First-principles data

At the DFT (LDA) level, Ga2AlPAs2 [#44] (remark: without LO-TO splitting) shows a highest zone-center phonon of 426 cm-1. According to GFN1-xTB (tight binding), In2Ga3AlP6 [#8] (remark: without LO-TO splitting) has a highest zone-center phonon of 342 cm-1. At the DFT-PBEsol level, fluorite-type cobalt disilicide (under biaxial strain of +0.8% in the (001) plane) (remark: without LO-TO splitting) shows a highest zone-center phonon of 349 cm-1. At the DFT-PBE level, ordered AlP0.25As0.75 [#38] (remark: without LO-TO splitting) shows a highest zone-center phonon of 392 cm-1.